With PET-OMAD-S (machine-learned potential), we obtain for BaCaMgAu2 intermetallic (I-4m2) an atomic volume of 27 Å^3/atom.
With r²SCAN, we obtain for MgSe (magnesium selenide) (P4_2/mnm) an atomic volume of 27 Å^3/atom.
Calculations on scandium boride (Sc2B) (R-3m) (keeping the Y2B lattice) with SOGGA yield a minimum optical phonon frequency ω_min at the Γ point (imaginary modes negative) of 192.0 cm-1.
Calculations on mercury hafnium fluoride (HgHfF6) (R-3) with PBEsol yield an elastic constant C33 of 20.58 GPa, an elastic constant C44 of 10.73 GPa, a polycrystalline Poisson's ratio ν (Hill average) of 0.031, a polycrystalline P-wave velocity of 1.633 km/s, a polycrystalline shear wave velocity of 1.136 km/s and a θD^el of 138.9 K.
Calculations on barium gallium silicide (Ba2GaSi) (Amm2) with vdW-DF2 yield an electronic DOS in a window of about ±0.2 eV centered on the Fermi energy of 0.814 states/eV per atom and a Fermi-surface average of vF of 2.048 10⁵ m/s.
Calculations on cristobalite-type boron arsenate (+1.2% (110) biaxial strain) with r²SCAN yield a strain perpendicular to the (110) plane of -0.795 %.
Calculations on Heusler YPd2Sn with HSE06 yield an electronic DOS in a window of about ±0.2 eV centered on the Fermi energy of 0.390 states/eV per atom and a Fermi-surface average of vF of 6.505 10⁵ m/s.
With PBE0, we obtain for NaICl2 (C2/c) an atomic volume of 32 Å^3/atom.
With r²SCAN, we obtain for C2Si3 (Imm2) an electronic DOS in a window of about ±0.2 eV centered on the Fermi energy of 0.283 states/eV per atom.
Calculations on Bi2Sb2SSeTe4 (Cm) with SevenNet-0+D3(BJ) (machine-learned potential) yield a B0 of 40 GPa.
Calculations on Cs2CaCdBi2 intermetallic (P-4m2) with PBEsol yield an atomic volume of 40 Å^3/atom.
Calculations on Cs2Y2MgCdSe6 (Amm2) with PBEsol yield a me* of 0.57 m_0.
Calculations on MgZn3Hg2S5Se (Cm) with r2SCAN+rVV10 yield an atomic volume of 22 Å^3/atom.
With PBEsol, we obtain for GaAl4BN6 (Cm) a minimum optical phonon frequency ω_min at the Γ point (imaginary modes negative) of -209.3 cm-1, an ε∞ (isotropic average) of 4.943 and a long-wavelength index of refraction (isotropic average) of 2.223.
Calculations on In5N2P2As (R3m) with rev-vdW-DF2 yield an electronic DOS in a window of about ±0.2 eV centered on the Fermi energy of 0.089 states/eV per atom.
With HSE06, we obtain for ScTi intermetallic (P-3m1) (SL with (m, n) = (4, 4)) (remark: doubtful: it includes the strain energy of another functional's geometry) an enthalpy of formation of 0.1 eV/atom.
Calculations on SiGeS2Se2 (P-3m1) with vdW-DF2 yield an electronic DOS in a window of about ±0.2 eV centered on the Fermi energy of 0.257 states/eV per atom.
With PBEsol, we obtain for CdZn3Se3Te (R3m) an enthalpy of formation of -0.6 eV/atom.
Calculations on ZnGeAs2 (Pna21) with PET-OMat-S (machine-learned potential) yield an enthalpy of formation of -0.2 eV/atom. Measurements on ZnGeAs2 (I-42d) find a formation enthalpy of -73.2 kJ/mol.
With PET-OMAD-S (machine-learned potential), we obtain for B2 PdCu (Pm-3m) (-0.5% biaxial strain in the (111) plane) a strain energy of 0.699 meV/atom and a mean in-plane normal stress in the tension-positive convention of -1.746 GPa.
With SevenNet-l3i5 (machine-learned potential), we obtain for AgCuCdSiTe4 (I-4) an atomic volume of 30 Å^3/atom.
With PBEsol, we obtain for lithium magnesium zinc antimonide (Li2MgZnSb2) (P-4m2) (remark: doubtful) a static dielectric constant ε0 of 18.
Calculations on In2Ga2N3Sb (Pm) with r2SCAN+SOC yield an electronic DOS in a window of about ±0.4 eV centered on the Fermi energy of 0.115 states/eV per atom.
With r²SCAN, we obtain for Nb6CuAg3 intermetallic (Amm2) an enthalpy of formation of 0.1 eV/atom.